Calculated properties

According to PBEsol on HSE06 geometries, In-site Mo complexed with In-site Al in cubic In2O3 (charge +1, spin 1, on the In site with 6 O at a mean 2.18 Å and the In site with 6 O at a mean 2.19 Å, about C1 symmetry, nucleus: In with 6 O at 2.12 to 2.26 Å, 3.3 Å from the atom with the most spin) (remark: not a gapped ground state in this method) has a quadrupole coupling eQVzz/h of ¹¹⁵In of 140 MHz and a net spin on the atom (in its Voronoi cell) of 0.014 electrons.